| crystal | space group | method | result |
|---|---|---|---|
| monoclinic NiF3 | #14 | r2SCAN+U | volume 11 Å³ per atom |
| tetragonal Co3MnO4 | #121 | r2SCAN+U | formation energy -1.4 eV per atom |
| orthorhombic KIn2F7 | #65 | r²SCAN | net magnetic moment 0.0 μB per atom |
| monoclinic K3Na2Mn5O10 | #12 | r2SCAN+U+rVV10 | density 4.18 g/cm³; energy above competing phases 11 meV/atom |
| trigonal Li9Si2B2 | #164 | GGA-PBE | density 1.34 g/cm³; energy above competing phases 90 meV/atom; cohesive energy 2.92 eV/atom; states at Fermi level 0.14 per eV per atom |
| tetragonal Na2FeCuAs2 | #115 | r²SCAN | bulk modulus 48 GPa |
| tetragonal Sr2NiN2 | #139 | r²SCAN | calculated least direct gap 1.34 eV |
| WTeSe | R3m | r2SCAN+D4 | density 9.30 g/cm³; energy above competing phases 48 meV/atom |